According to PET-MAD-S 1.6 (machine-learned potential), Pb₃C₂Ge (P3m1, no. 156) has a polycrystalline shear modulus in the Voigt-Reuss-Hill approximation of 27.14 GPa, a VRH-averaged elastic modulus E of 70.59 GPa, a C11 of 96.89 GPa, a C12 of 37.40 GPa, a C13 of 39.52 GPa and a C33 of 105.0 GPa.
According to EAM (force field), fcc Ag has a polycrystalline shear modulus in the Voigt-Reuss-Hill approximation of 29.87 GPa, a VRH-averaged elastic modulus E of 81.79 GPa, a C11 of 124.8 GPa, a C12 of 93.83 GPa, a C44 of 46.28 GPa and a ν_VRH of 0.369. As measured, it has a shear modulus of 30 GPa (bulk), a Young's modulus of 76 GPa (fcc, 293 K), a C11 of 124 GPa (single crystal, 300 K), a C12 of 93.4 GPa (fcc, 298 K), a C44 of 46 GPa (single crystal, 300 K) and a Poisson's ratio of 0.367 (fcc).
At the PBE+D3(BJ) level, PbSiS4 (P-4m2) shows a polycrystalline shear modulus in the Voigt-Reuss-Hill approximation of 15.43 GPa, a VRH-averaged elastic modulus E of 39.58 GPa, a C11 of 118.1 GPa, a C12 of 0.87 GPa and a C13 of 15.42 GPa.
According to PET-OMat-S (machine-learned potential), Ti (Fm-3m) has a polycrystalline shear modulus in the Voigt-Reuss-Hill approximation of 34.30 GPa, a VRH-averaged elastic modulus E of 90.74 GPa, a C11 of 116.0 GPa, a C12 of 70.13 GPa and a C44 of 44.88 GPa. As measured, Ti (P63/mmc) has a shear modulus of 43.8 GPa (293 K, isotropic aggregate). As measured, Ti (α (hcp), P63/mmc) has a Young's modulus of 107 GPa (298 K).